Computed values

r2SCAN run on Y6Co2Ga (Immm, orthorhombic) (remark: the magnetic order is undecided) finished: net magnetization = 0.0 μ_B/atom